Computed values

According to DD-r2SCAN, Lu on Hf's site next to interstitial Li in monoclinic HfO2 (space group P21/c) (in its lowest form at each charge) (remark: the supercell may bias an open shell's anisotropy; not checked against measurements) has a lowest of the three principal elastic dipole components, charge +1, Fermi level pinned to the VBM (positive = lattice dilation) of 5.1 eV, an intermediate principal value of the force dipole tensor (elastic dipole, positive for dilation of the crystal) in the +1 charge state, E<sub>F</sub> at the valence band top of 8.1 eV and a P<sub>1</sub> in the +1 charge state for E<sub>F</sub> = E<sub>v</sub> (elastic dipole principal values ordered P<sub>1</sub> ≥ P<sub>2</sub> ≥ P<sub>3</sub>, positive for dilatation of the crystal) of 17.4 eV.

According to DD-r2SCAN, a Mn–S defect pair (Mn<sub>Ga</sub>–S<sub>N</sub>) in hexagonal GaN (minimum-energy configuration at every charge state) (remark: not checked against measurements) has a lowest principal elastic dipole moment at charge 0 (positive sign: defect expands the lattice) of 18.3 eV, a median of the three elastic dipole tensor eigenvalues for the defect with charge 0 (positive when the crystal tends to expand) of 21.0 eV and a highest principal component of the elastic dipole tensor, P<sub>max</sub> (charge state 0, positive for expansion of the host) of 21.5 eV.

At the HSE level, a Fe–Zn defect pair (Fe<sub>Ga</sub>–Zn<sub>Ga</sub>) in β-Ga<sub>2</sub>O<sub>3</sub> (minimum-energy configuration at every charge state) (remark: the spin is unsure; the supercell may bias an open shell's anisotropy; not checked against measurements) shows a lowest of the three principal elastic dipole components, charge +1, Fermi level pinned to the VBM (positive = lattice dilation) of -2.3 eV, an intermediate principal value of the force dipole tensor (elastic dipole, positive for dilation of the crystal) in the +1 charge state, E<sub>F</sub> at the valence band top of -1.0 eV and a P<sub>1</sub> in the +1 charge state for E<sub>F</sub> = E<sub>v</sub> (elastic dipole principal values ordered P<sub>1</sub> ≥ P<sub>2</sub> ≥ P<sub>3</sub>, positive for dilatation of the crystal) of 1.1 eV.

At the r²SCAN level, a P–Sc defect pair (P<sub>C</sub>–Sc<sub>Si</sub>) in 4H-SiC (minimum-energy configuration at every charge state) (remark: not checked against measurements) shows a lowest of the three principal elastic dipole components, charge +1, Fermi level pinned to the VBM (positive = lattice dilation) of 15.2 eV, an intermediate principal value of the force dipole tensor (elastic dipole, positive for dilation of the crystal) in the +1 charge state, E<sub>F</sub> at the valence band top of 34.5 eV and a P<sub>1</sub> in the +1 charge state for E<sub>F</sub> = E<sub>v</sub> (elastic dipole principal values ordered P<sub>1</sub> ≥ P<sub>2</sub> ≥ P<sub>3</sub>, positive for dilatation of the crystal) of 34.9 eV.

According to HSE, vanadium (V, which isn't a vacancy) on Al's site in wurtzite AlN (space group P63mc) (in its lowest form at each charge) (remark: not checked against measurements) has a lowest of the three principal elastic dipole components, charge +1, Fermi level pinned to the VBM (positive = lattice dilation) of -0.6 eV, an intermediate principal value of the force dipole tensor (elastic dipole, positive for dilation of the crystal) in the +1 charge state, E<sub>F</sub> at the valence band top of -0.6 eV and a P<sub>1</sub> in the +1 charge state for E<sub>F</sub> = E<sub>v</sub> (elastic dipole principal values ordered P<sub>1</sub> ≥ P<sub>2</sub> ≥ P<sub>3</sub>, positive for dilatation of the crystal) of 6.0 eV.